Within DFT (r2SCAN), PbHg4F10 in I4/m is found to have a shortest Hg–F bond length of 2.41 Å and a shortest Pb–F bond length of 2.49 Å.
Within r2SCAN+U, MnSrF₅ in C2/c is found to have an E_hull of 10 meV/atom and a ρ of 3.94 g/cc.